{"compound": "cubic Cs2KVBr6 (cesium potassium vanadium bromide)", "space_group": "Fm-3m", "system": "ferromagnetic (111) planes stacked antiferromagnetically", "method": "r²SCAN", "remark": "doubtful", "energy difference E − E_FM (reference initialized as FM) [meV per V atom]": 10.54}
{"compound": "NbV2S2Se4", "space_group": "P3m1", "system": "no spin", "method": "rev-vdW-DF2", "energy difference E − E_FM (reference initialized as FM) [meV per V atom]": 48.08}
{"compound": "D022 VPt3", "space_group": "I4/mmm", "system": "spins alternating (110) planes", "method": "r²SCAN", "remark": "doubtful: it includes the strain energy of another functional's geometry", "energy difference E − E_FM (reference initialized as FM) [meV per V atom]": -19.90}
{"compound": "rhombohedral VPt2S6 (vanadium platinum sulfide)", "space_group": "R-3", "system": "ferromagnetic (10-10) planes stacked antiferromagnetically", "method": "DFT-LDA", "remark": "doubtful: it includes the strain energy of another functional's geometry", "energy difference E − E_FM (reference initialized as FM) [meV per V atom]": 76.96}
{"compound": "1T-VTe2", "space_group": "P-3m1", "system": "spin polarization neglected", "method": "LDA (VWN)", "remark": "doubtful: it includes the strain energy of another functional's geometry", "energy difference E − E_FM (reference initialized as FM) [meV per V atom]": -21.80}
{"compound": "rhombohedral MgVN2 (magnesium vanadium nitride)", "space_group": "R-3m", "system": "ferromagnetic (10-11) planes stacked antiferromagnetically", "method": "HSE", "remark": "doubtful: it includes the strain energy of another functional's geometry", "energy difference E − E_FM (reference initialized as FM) [meV per V atom]": 24.59}
{"compound": "VTeS", "space_group": "P2/m", "system": "no spin", "method": "DFT-LDA", "remark": "doubtful: it includes the strain energy of another functional's geometry", "energy difference E − E_FM (reference initialized as FM) [meV per V atom]": -83.57}
{"compound": "trigonal HfVSnS6 (hafnium vanadium tin sulfide)", "space_group": "P3m1", "system": "spin polarization neglected", "method": "rev-vdW-DF2", "energy difference E − E_FM (reference initialized as FM) [meV per V atom]": 142.8}